Calculated properties

We ran r2SCAN+rVV10 on RbHgUCl6 (P-31c) and found that its absolute value of eQV_zz/h at the mercury nucleus is 26.8 MHz and its highest ν_NQR(Hg) is 13.4 MHz.
We ran DFT-r2SCAN on Hf2IrZn (P4/mmm) and found that its absolute value of eQV_zz/h at the iridium nucleus is 321 MHz and its highest ν_NQR(Ir) is 161 MHz.
When SrHfPt (P4/nmm) is calculated with DFT-r2SCAN, the absolute value of eQV_zz/h at the hafnium nucleus is 1425 MHz, the highest ν_NQR(Hf) is 305 MHz, the electric field gradient (EFG) Vzz at platinum nuclei is -17.7 ×10²¹ V/m² and the quadrupole asymmetry parameter for platinum is 0.00.
We ran DFT-r2SCAN on MnAu2 (I4/mmm, tetragonal) and found that its absolute value of eQV_zz/h at the gold nucleus is 181 MHz and its highest ν_NQR(Au) is 90.4 MHz.
When CaAuIn4 (Cmcm, orthorhombic) is calculated with DFT-r2SCAN, the absolute value of eQV_zz/h at the gold nucleus is 46.3 MHz and the highest ν_NQR(Au) is 23.7 MHz.
When V2Ru3Ir3 (P-6m2) is calculated with DFT-r2SCAN, the absolute value of eQV_zz/h at the iridium nucleus is 83.0 MHz and the highest ν_NQR(Ir) is 41.8 MHz.
When PdInIrO6 (P-31c, trigonal) is calculated with DFT-r2SCAN, the absolute value of eQV_zz/h at the iridium nucleus is 398 MHz and the highest ν_NQR(Ir) is 199 MHz.
When LuAu4 (I4/m, tetragonal) is calculated with DFT-r2SCAN, the absolute value of eQV_zz/h at the gold nucleus is 101 MHz and the highest ν_NQR(Au) is 54.6 MHz.
When PdAu2Sn2 (C2/c) is calculated with DFT-r2SCAN, the absolute value of eQV_zz/h at the gold nucleus is 133 MHz and the highest ν_NQR(Au) is 68.1 MHz.
When CaIrIn2Ga2 (Pmma, orthorhombic) is calculated with DFT-r2SCAN, the absolute value of eQV_zz/h at the iridium nucleus is 60.7 MHz and the highest ν_NQR(Ir) is 30.5 MHz.
We ran DFT-r2SCAN on Ba4IrAu (I4/mcm, tetragonal) and found that its absolute value of eQV_zz/h at the iridium nucleus is 291 MHz, its highest ν_NQR(Ir) is 158 MHz, its electric field gradient (EFG) Vzz at gold nuclei is -0.92 ×10²¹ V/m², its quadrupole asymmetry parameter for gold is 0.00, its absolute value of eQV_zz/h at the gold nucleus is 12.1 MHz and its highest ν_NQR(Au) is 6.06 MHz.
We ran DFT-r2SCAN on Ce2Ni3Os (R-3m, rhombohedral) and found that its absolute value of eQV_zz/h at the osmium nucleus is 696 MHz and its highest ν_NQR(Os) is 348 MHz.